DFT results

r²SCAN+rVV10 run on amorphous Si3N4 with 4.3 NH2 and 4.3 NH per nm², surface Si atom (bonded to 3 N, and to C of the adsorbate; 2.4 Å below the adsorbate-free surface's top heavy atom) beside reacted CO (inserted into a surface Si-N bond), coverage 0.86 per nm² (remark: one small patch, and a learned potential made the glass; the surface is metastable, as it has a lower form; other products may be lower) finished: shortest Si–N bond length = 1.69 angstrom, maximum bond distance r_max(Si–N) = 1.72 angstrom, Si–C(ads) bond length = 1.91 angstrom